Simulation summary

PBEsol gives a (100)-oriented ScInN2 surface [C2/m, no. 12] (t_film = 14.5 Å) an average nearest-neighbor distance of 2.200 Å, a slab thickness d between the centres of the outermost atoms of 12.87 Å and a shortest interatomic distance of 2.072 Å.
PBE gives a (001) film of InAs (about 14 Å thick, with Bi for the outermost As) an average nearest-neighbor distance of 2.856 Å, a thickness d from the bottommost to the topmost atom of 14.15 Å and a first-neighbor distance from a substitutional site to the film's host atoms of 3.151 Å.